Calculated properties

Formula	Space group	Theory	Rigidity modulus [GPa]	Modulus of elasticity [GPa]
Nd4Ru2O9	P-4	DFT (r2SCAN)	59	153
Ca-Mn-Al compound Ca$_2$MnAl$_3$	C2, No. 5	DFT (r2SCAN)	44	104
CdIn2SnSb4	I-42m	r2SCAN+rVV10	21	55
copper technetium oxide Cu$_2$TcO$_3$	P6$_3$/mcm, No. 193	r2SCAN+U	29	82
vanadium iron boride V$_6$Fe$_3$B	Cmcm, No. 63	DFT (r2SCAN)	104	256
indium aluminum arsenide In$_2$AlAs$_3$	I-4m2, No. 119	r2SCAN+rVV10	33	85
hafnium titanium boride HfTiB$_4$	P6/mmm, No. 191	DFT (r2SCAN)	259	582
palladium monotelluride	R3m, No. 160	DFT (r2SCAN)	31	83
Li-Nb-Fe-Ga compound LiNbFeGa	F-43m, No. 216	DFT (r2SCAN)	85	208
RaOs2O6	P212121	DFT (r2SCAN)	71	174
manganese iridium silicide MnIrSi	Pnma, No. 62	DFT (r2SCAN)	92	236
manganese molybdenum fluoride Mn$_2$MoF$_7$	C2, No. 5	r2SCAN+U	20	55
Y10TiB16O3	P-3m1	DFT (r2SCAN)	152	352
Mn-Co-Ir compound Mn$_2$Co$_3$Ir	P3m1, No. 156	DFT (r2SCAN)	64	171
strontium nickel oxide Sr$_4$Ni$_2$O$_7$	C2/m, No. 12	DFT (r2SCAN)	60	153
Ni-Cu-Ga compound Ni$_6$CuGa	P4/mmm, No. 123	DFT (r2SCAN)	80	213
Hf4PtAu2Si	Amm2	DFT (r2SCAN)	59	156
iridium molybdenum oxide IrMoO$_6$	Pn-3, No. 201	r2SCAN+U	87	168
Co-Pd-Zn compound CoPdZn$_2$	Fm-3m, No. 225	DFT-PBEsol	66	175
Cs2Se2O7	C2/c	DFT (r2SCAN)	7	19
rhodium vanadium oxide Rh$_3$V$_2$O$_{10}$	P2$_1$/c, No. 14	DFT (r2SCAN)	56	146
titanium tungsten nitride TiWN$_2$	P-6m2, No. 187	DFT (r2SCAN)	242	585
erbium chromium iron germanide Er$_2$CrFe$_2$Ge$_5$	Ibam, No. 72	DFT (r2SCAN)	60	150
barium ruthenium oxide BaRu$_2$O$_5$	Cmmm, No. 65	DFT (r2SCAN)	96	244
Zr-Nb-Fe compound ZrNbFe$_4$	F-43m, No. 216	DFT (r2SCAN)	88	220
yttrium tin arsenide Y$_3$SnAs$_2$	P-3m1, No. 164	DFT (r2SCAN)	43	107
zinc cobalt manganese oxide Zn$_2$CoMnO$_4$	P3m1, No. 156	r2SCAN+U	35	97
Fe-Pd-Cu-Al compound Fe$_6$PdCuAl$_8$	P4/mmm, No. 123	DFT (r2SCAN)	89	217
tantalum osmium carbide Ta$_2$OsC	P6$_3$/mmc, No. 194	DFT (r2SCAN)	132	345
YCoSi	P63/mmc	DFT (r2SCAN)	38	102
Mn2Al3Si2	I4/mmm	DFT (r2SCAN)	102	254
Fe$_4$GeO$_8$	R3m, No. 160	DFT (r2SCAN)	72	188